Simulation summary

According to r²SCAN, PaCe₂Sr₃N₆ [#12] has an electrons per atom (filled shells, Pa 5f) of 1.5, a band centre from the Fermi level (filled shells, Pa 5f) of -2.30 eV, an electrons per atom (filled shells, N 2p) of 4.2 and a band centre from the Fermi level (filled shells, N 2p) of -2.66 eV.